Computed values

Formula & Symmetry & Theory & Average interband dielectric loss factor ε″ over the 800–2500 nm band \\
\hline
ScTaNb2C4 & P2/m & r²SCAN & 17 \\
AgCu$_{3}$ & No. 47 & r²SCAN & 6.3 \\
SnIn$_{4}$Au$_{5}$ & No. 87 & r²SCAN & 41 \\
Zr$_{6}$C$_{5}$ & No. 15 & r²SCAN & 21 \\
SrRh2Si2 & I4/mmm & r²SCAN & 21 \\
Ir$_{8}$ScY$_{3}$ & No. 160 & r²SCAN & 62 \\
Al$_{2}$Sr$_{3}$Ge$_{2}$ & No. 12 & r²SCAN & 12 \\
Cu$_{2}$Ni$_{5}$Mo & No. 139 & r²SCAN & 62 \\
W5Mo & Cmmm & r²SCAN & 23 \\
La$_{4}$BaSe$_{5}$ & No. 12 & r²SCAN+rVV10 & 7.8 \\
MoTaCe$_{2}$N$_{6}$ & No. 14 & r²SCAN & 12 \\
Al$_{3}$NbTi$_{3}$ & No. 176 & r²SCAN & 36 \\
Cr$_{2}$As & No. 189 & r²SCAN & 21 \\
CoMnScC$_{2}$ & No. 119 & r²SCAN & 23 \\
Al$_{4}$Ir$_{3}$Rh & No. 139 & r²SCAN & 25 \\
Cu$_{5}$PtPd$_{6}$ & No. 65 & r²SCAN & 45 \\
Os$_{2}$LaSi$_{2}$ & No. 139 & r²SCAN & 22 \\
AlGaZnSc & No. 47 & r²SCAN & 20 \\
Sn$_{2}$CuCa & No. 63 & r²SCAN & 32 \\
PtTi$_{2}$As$_{2}$ & No. 194 & r²SCAN & 39 \\
Co$_{5}$Fe$_{3}$ & No. 166 & r²SCAN & 15 \\
ZnAg$_{3}$Ba$_{2}$Sb$_{4}$ & No. 115 & r²SCAN+rVV10 & 8.9 \\
SnNiBa & No. 14 & r²SCAN & 29 \\
CuRhTi$_{4}$ & No. 123 & r²SCAN & 44 \\
Ga$_{3}$IrSr$_{2}$ & No. 194 & r²SCAN & 27 \\
InNbTa$_{2}$ & No. 123 & r²SCAN & 39 \\
Cu$_{2}$Sb$_{2}$Se$_{5}$ & No. 12 & r²SCAN+rVV10 & 11 \\
PtZrP & No. 187 & r²SCAN & 8.3 \\
ScY$_{2}$B$_{6}$ & No. 55 & r²SCAN & 18 \\
BaMgCuSn2 & I-4m2 & r²SCAN & 15 \\
Ru$_{2}$Y$_{2}$Si$_{2}$B & No. 12 & r²SCAN & 21 \\
Ga$_{2}$In$_{4}$Sr$_{3}$ & No. 12 & r²SCAN & 28 \\